Simulation summary

Compound  Space group  Case  Method  Lowest optical phonon frequency at Γ (imaginary shown as negative) [cm^-1]
Ag2Cu2InSn  I4mm  on the lattice of Pd2Cu2InSn  PBEsol  71.91